We ran GGA-PBEsol on a neutral Ge-on-Ti antisite defect in half-Heusler TiPdGe (24-site supercell, all Δμ = 0 relative to the elemental phases) and found that its E_f is 2.09 eV.

We ran GGA-PBEsol on a neutral As vacancy defect (site 1 of 2) in Ga3PAsSb (P3m1) (36-site supercell, all Δμ = 0 relative to the elemental phases) and found that its E_f is 2.96 eV.

We ran SOGGA on a neutral H interstitial in LaCu3Ga4 (P4/mmm) (32-site supercell, all Δμ = 0 relative to the elemental phases) (remark: doubtful: it includes the strain energy of another functional's geometry) and found that its E_f is -0.38 eV.

We ran HSE on a neutral Ti-on-Zn antisite defect (site 5 of 5) in TiAg3Zn12 (P4/mmm) (32-site supercell, all Δμ = 0 relative to the elemental phases) (remark: doubtful: it includes the strain energy of another functional's geometry) and found that its E_f is 0.53 eV.